Calculated properties

Q: What does DFT-r2SCAN give for TiAlCl6 (space group R-3)?
A: The ΔH_f is -1.73 eV atom⁻¹.

Task: estimate the DFT-HSE06 result for RbCoBiCl6 (space group P312).
Answer: ΔH_f -1.39 eV atom⁻¹

Q: What does DFT-PBEsol give for Mg5La2Sc (space group I4/mmm)?
A: The ΔH_f is -0.04 eV atom⁻¹.

Task: estimate the GAM result for Zr5Sc3Fe2Co6 (space group C2) (remark: doubtful: it includes the strain energy of another functional's geometry).
Answer: ΔH_f -0.08 eV atom⁻¹